Mo substituting for Ru in RuB (space group P-6m2) (1 in 18) was studied in r²SCAN, where its density of electronic states g(E) within roughly 0.4 eV on either side of the Fermi level equals 0.319 states/eV per atom.

CuNiWTi (space group P4mm) was studied in vdW-DF-cx (remark: doubtful: it includes the strain energy of another functional's geometry), where its formation energy from the elements equals 0.01 eV/atom.

ZrSn2F8 (space group C2/m) was studied in r2SCAN+rVV10 (remark: doubtful), where its electron band mass equals 1.13 m₀.

Within PBEsol, a (001) film of Fe2Pd8Au (about 12 Å thick (on the ordered crystal's own axes), with Cu for the outermost Pd) is found to have an average distance from each atom to its closest neighbor of 2.566 Å, a vertical height h between the lowest and highest atoms of 10.83 Å and a nearest-neighbour separation between a substitutional atom and the host film of 2.539 Å.

Within PBEsol, the (100) surface of Ag2ZnSiO4 (space group I-4) (7.4 Å film) is found to have a surface formation energy of 0.87 J m⁻².

Within WC, MnFePdNi (space group P3m1) (remark: doubtful: it includes the strain energy of another functional's geometry) is found to have a formation energy from the elements of 0.06 eV/atom.

Within PBEsol+U, VInCaF6 (space group P312) is found to have a max. atomic spin moment m_s of 1.894 μ_B.

Within r²SCAN, the (100) surface plane of CsO2Cl (space group Cmcm) (slab thickness = 9.7 Å) is found to have an average distance from each atom to its closest neighbor of 1.950 Å, a film thickness (nucleus to nucleus) of 8.935 Å and a shortest interatomic distance d_min of 1.558 Å.

Within HSE06, a substitutional zinc impurity at the gallium site (Zn_Ga) in a sheet of GaBNP (1 of 8 replaced) is found to have a theoretical maximum bandgap in the neighbourhood of the Fermi energy of 1.898 eV, a theoretical highest occupied to lowest unoccupied eigenvalue gap of 0.000 eV and a max. atomic spin moment m_s of 0.226 μ_B.

Au2Ag6Rh (space group Immm) was studied in PBEsol, where its formation energy from the elements equals 0.05 eV/atom.

A 2D slab of TaZr2Te6 (space group C2/m) (1L nanosheet) was studied in rev-vdW-DF2, where its density of electronic states g(E) within roughly 0.2 eV on either side of the Fermi level equals 0.507 states/eV per atom.

GaCd2Mg (space group Cmcm) was studied in r²SCAN (remark: doubtful: it relaxed to a cell whose proportions differ from the given one's by over 8%), where its formation energy from the elements equals -0.02 eV/atom.

A substitutional vanadium impurity at the aluminum site in Rh2O3(II)-type aluminum oxide (1 of 16 replaced) was studied in r²SCAN, where its substitution energy E_sub equals 1.91 eV.

A neutral Cu interstitial in InGa3As3Sb (space group Amm2) (32-atom cell) was studied in GAM, where its theoretical highest occupied to lowest unoccupied eigenvalue gap equals 0.000 eV.

Within optB86b-vdW, the (101) surface plane of Bi2Ti (space group I4/mcm) (slab thickness = 6.7 Å) (remark: doubtful: it includes the strain energy of another functional's geometry) is found to have a surface formation energy of 0.90 J m⁻².

Within r2SCAN+D3(BJ), a 2D slab of ordered Hf0.75Ti0.25Se2 (space group R-3m) (2 layers thick) is found to have a cleavage energy E_cl of 0.33 J m⁻².

The (101) surface plane of ZnTiZr4 (space group P4/mmm) (slab thickness = 9.0 Å) was studied in r²SCAN, where its surface formation energy equals 1.90 J m⁻².

The (010) surface plane of Bi2CaO4 (space group Fdd2) (slab thickness = 6.0 Å) was studied in r²SCAN (remark: doubtful: it includes the strain energy of another functional's geometry), where its surface formation energy equals 0.51 J m⁻².

Within r2SCAN-L, BaSrSnO4 (space group Cmcm) is found to have an electron band mass of 0.38 m₀.

The (100) surface plane of GaZn2Ti3 (space group Cmmm) (slab thickness = 7.9 Å) was studied in HSE06, where its theoretical VBM–CBM gap equals 0.00 eV.

Within HSE06, the (100) surface plane of MnMg2Se3 (space group Imm2) (slab thickness = 4.2 Å) (remark: not the ground state) is found to have an IP of 6.47 eV.

Within SOGGA, the (110) surface plane of Ru5Nb2Ti3 (space group P4/mmm) (slab thickness = 6.5 Å) is found to have a work function of 4.55 eV.

A substitutional aluminum impurity at the tin site (Al_Sn) in SnHfS4 (space group P-3m1) (with 25% aluminum) was studied in r2SCAN+rVV10 (remark: doubtful: the moment doesn't fit the electron count, so bands are partly filled on this k-mesh), where its total magnetic moment per cell equals 0.510 μ_B and its max. atomic spin moment m_s equals 0.172 μ_B.

Bi2InTi5 (space group I4/mcm) was studied in r²SCAN, where its formation energy from the elements equals -0.24 eV/atom.

Within HSE06, a neutral iron self-interstitial (Fe_i) in FeNa2Se2 (space group Ibam) (calculated in a cell of 30 atoms) (remark: not the ground state) is found to have a total magnetic moment per cell of 26 μ_B and a max. atomic spin moment m_s of 3.482 μ_B.

AgPdCa4 (space group P4/mcc) was studied in r2SCAN+rVV10, where its theoretical VBM–CBM gap equals 0.00 eV.

The (110) surface plane of Ga2AuRhSr (space group P4/nmm) (slab thickness = 6.5 Å) was studied in PET-MAD-S 1.6 (machine-learned potential), where its surface formation energy equals 1.08 J m⁻².

Within HISS, a neutral fluorine monovacancy (V_F) (6-fold site) in MnKRb2F6 (space group I4/m) (calculated in a cell of 30 atoms) (remark: doubtful) is found to have a theoretical maximum bandgap in the neighbourhood of the Fermi energy of 1.582 eV.

A neutral manganese monovacancy (V_Mn) in Mn2RaO3 (space group C2/m) (calculated in a cell of 36 atoms) was studied in r²SCAN, where its total magnetic moment per cell equals 3 μ_B and its max. atomic spin moment m_s equals 4.139 μ_B.

Within PBEsol, the (010) surface of TbNbO4 (space group C2/c) (5.5 Å film) is found to have a max. atomic spin moment m_s of 5.784 μ_B.

Within r²SCAN, a (001)-cut slab of In2PdCa (approximately 8 Å thick, with Al on the outermost In sites) is found to have a work function of 4.10 eV.

BaAgCuS2 (space group Cmme) was studied in MACE-MPA-0 (machine-learned potential), where its G_VRH equals 13.37 GPa, its Young's modulus E in the Hill approximation equals 36.68 GPa, its ω_max(Γ) of the simulation cell equals 358.4 cm⁻¹, its Poisson's ratio from the Hill-averaged bulk and shear moduli equals 0.371, its v_L (polycrystal) equals 3.482 km/s and its isotropic aggregate V_S equals 1.575 km/s.